Simulation summary

| compound | case | method | remark | result |
|---|---|---|---|---|
| clean Mo(110) | band of the in-plane vibration of H bonded to three Mo (mixed with the up-and-down vibration of H bonded to three Mo; the 2nd highest in wavenumber of 3 such; one mode per cell) at the reacting site after the step SiH3* → SiH2* + H* (earlier: SiH4 dissociates at its bond to H), 1.1 nm² cell | rev-vdW-DF2 | not checked against measurements; the product may have lower forms | out-of-plane IR intensity per cell 0.0 km/mol |
| bare α-Al2O3(0001) | band of the rock of CH3 bonded to N (the 3rd highest in wavenumber of 4 such; one mode per cell) at the reacting site after the step SiMe2(NMe2)2 → SiMe2(NMe2)* + NMe2*, 1.4 nm² cell | PBEsol | not checked against measurements; other bonds also changed, which the equation doesn't show; the product may have lower forms; rough, from few k-points | per-cell infrared absorption intensity summed over x and y in the surface plane 2.3 km/mol |
| α-cristobalite SiO2(101) with a single-silanol density of 4.9 nm⁻² | band of the Si-O stretch of O bonded to Mo and Si (mixed with the Mo-O stretch of O bonded to Mo and Si; one mode per cell) at the reacting site before the step O-MoOCl3* + H2S → O-MoOCl2(SH)* + HCl (earlier: MoOCl4 binds at O-H and loses Cl as HCl), 1.6 nm² cell | r2SCAN+rVV10 | not checked against measurements | out-of-plane IR intensity per cell 440 km/mol |
| OH-terminated amorphous InGaZnO4 (6.9 OH nm⁻²) | band of the O-H stretch of OH bonded to Ga (one mode per cell) at the reacting site before the step O-H* + O-ZnEt* → (O)2Zn* + C2H6 (earlier: ZnEt2 binds at O-H and loses Et as C2H6), 1.2 nm² cell | r2SCAN+rVV10 | not checked against measurements; one small patch, and a learned potential made the glass | out-of-plane IR intensity per cell 6.7 km/mol |
| NH2/NH-terminated β-Si3N4(0001) (6.0 NH2 nm⁻², 6.0 NH nm⁻²) | band of the antisymmetric N-H stretch of weakly hydrogen-bonded NH2 bonded to Hf and Si (the higher in wavenumber of 2 such; one mode per cell) at the reacting site before the step N-HfCl(NH2)2* + NH3 → N-Hf(NH2)3* + HCl (earlier: HfCl4 binds at N-H and loses Cl as HCl, then NH3 replaces the grafted group's Cl with NH2, releasing HCl (twice)), 1.5 nm² cell | rev-vdW-DF2 | not checked against measurements | out-of-plane IR intensity per cell 6.0 km/mol |
| clean Rh(111) | band of the antisymmetric deformation of CH3 bonded to C (mixed with the scissor of CH2 bonded to C and Rh; the lower in wavenumber of 2 such; one mode per cell) at the reacting site after the step ZnEt2 → ZnEt* + Et*, 1.0 nm² cell | rev-vdW-DF2 | not checked against measurements; the product may have lower forms | out-of-plane IR intensity per cell 0.1 km/mol |
| H-terminated Ge(100)-(2×1) (one H per dimer atom) | band of the antisymmetric C-H stretch of CH3 bonded to N (one mode per cell) at the reacting site after the step Ge-H* + Hf(NEtMe)4 → Ge-NEtMe* + HfH(NEtMe)3, 1.3 nm² cell | r2SCAN+rVV10 | not checked against measurements; the product may have lower forms | out-of-plane IR intensity per cell 4.3 km/mol |
| hydroxylated monoclinic HfO2(-111) with terminal and bridging OH densities of 2.3 and 2.3 nm⁻² respectively | band of the bend of OH bonded to Hf and Ru (the higher in wavenumber of 2 such; one mode per cell) at the reacting site after the step O-H* + Ru(EtCp)(dmpd) → O-Ru(EtCp)* + Hdmpd (dmpd = 2,4-dimethylpentadienyl), 1.3 nm² cell | r2SCAN+rVV10 | not checked against measurements; the product may have lower forms | out-of-plane IR intensity per cell 25 km/mol |